Calculated properties

DFT (LDA) gives PtNiAl2 [I-4m2, #119] (remark: doubtful: it includes the strain energy of another functional's geometry) a ΔEf of -0.79 eV per atom.
BEEF-vdW predicts that Ba2Zn4AlGaPb2 [Amm2] has a ΔEf of -0.28 eV per atom.
r2SCAN+rVV10 gives PbBi2S4 [R-3m, #166] a ΔEf of -0.56 eV per atom.
DFT (LDA) gives TaAl3 [P63/mmc, #194] (remark: doubtful: it includes the strain energy of another functional's geometry) a ΔEf of -0.15 eV per atom. Experiment gives TaAl3 (I4/mmm) a formation enthalpy of -95.3 kJ/mol (298 K, Knudsen effusion mass spectrometry).
BLYP predicts that Ga2Al2N3Sb [Cm, #8] (remark: doubtful: it includes the strain energy of another functional's geometry) has a ΔEf of -0.30 eV per atom.
mBEEF predicts that MnPd5 [Cmmm, #65] has a ΔEf of -0.29 eV per atom.
optB88-vdW predicts that HfZrTa2Si2 [Cm] (remark: doubtful: it includes the strain energy of another functional's geometry) has a ΔEf of -0.58 eV per atom.
r2SCAN+D3(BJ) gives ZnGa2GeO6 [P-3m1, #164] a ΔEf of -1.78 eV per atom.
DFT-r2SCAN gives Hf2Zr3Cu [P4/mmm, #123] a ΔEf of -0.04 eV per atom.
WC predicts that chalcopyrite MgSiP2 has a ΔEf of -0.42 eV per atom.
PET-MAD-S 1.6 (machine-learned potential) predicts that SrAuAs [P-6m2, #187] has a ΔEf of -1.05 eV per atom.
DFT-HSE06 predicts that ScNiSi [P-62m, #189] (remark: doubtful: it includes the strain energy of another functional's geometry) has a ΔEf of -0.85 eV per atom.
AM05 gives HfAlC2 [P4/mmm, #123] a ΔEf of -0.04 eV per atom.
DFT-r2SCAN gives VWGe2Si2 [C2/m] a ΔEf of -0.14 eV per atom.
DFT-r2SCAN gives HfCu3S4 [P-43m] a ΔEf of -0.72 eV per atom.
DFT-r2SCAN gives In3GaSbAs3 [P3m1, #156] a ΔEf of -0.30 eV per atom.
DFT-r2SCAN gives HfScCoNi [Amm2, #38] a ΔEf of -0.32 eV per atom.
rVV10 predicts that Te3Se5O18 [R3] has a ΔEf of -0.73 eV per atom.
DFT (LDA) gives Cd2Sn2P3Sb [C2, #5] a ΔEf of -0.03 eV per atom.
WC predicts that Hf2CuIn [P4/mmm, #123] has a ΔEf of -0.17 eV per atom.
DFT-HSE06 predicts that Ca2InSbO6 [C2/m, #12] has a ΔEf of -2.21 eV per atom.
mBEEF predicts that Cd5HgS6 [P31m, #157] (remark: doubtful: it includes the strain energy of another functional's geometry) has a ΔEf of -0.66 eV per atom.
DFT-PBEsol predicts that HfPtZn [Cmcm, #63] has a ΔEf of -0.83 eV per atom.
r2SCAN+D3(BJ) predicts that ScB3N4 [P-4m2, #115] has a ΔEf of -0.99 eV per atom.